Simulation summary

## WMoSe2Te2 (space group P3m1), -0.8% uniaxial strain along [1-100]
BLYP results
calculated band gap: 0.42 eV

## TaNbO5 (space group #6), -3% [001] uniaxial strain
vdW-DF-cx results
calculated band gap: 1.85 eV

## cubic diamond (C), +0.5% equibiaxial strain in (001)
PBE results
remark: without LO-TO splitting
highest zone-center phonon: 1283 cm-1
measured: unstrained C (diamond, Fd-3m): highest zone-centre phonon = 1332 cm⁻¹ (single crystal, T2g, Raman)

## TiN, +1.5% [111] uniaxial strain
MEAM (force field) results
remark: without LO-TO splitting
highest zone-center phonon: 472 cm-1

## HfTa2C3 (space group Cmmm)
PBEsol results
formation energy: -0.81 eV/atom

## NaCu3O2 (space group R-3m)
PBE results
calculated smallest direct gap: 1.165 eV

## NbW (space group #65)
MACE-MPA-0 (machine-learned potential) results
remark: without LO-TO splitting
highest zone-center phonon: 208 cm-1

## In4TeSeS2 (space group #156)
PET-OMAD-S+D3(BJ) (machine-learned potential) results
shear modulus (Hill average): 16.84 GPa
Young's modulus (Hill average): 43.46 GPa
elastic constant C11: 67.12 GPa
elastic constant C12: 26.07 GPa
elastic constant C13: 19.72 GPa
elastic constant C33: 50.50 GPa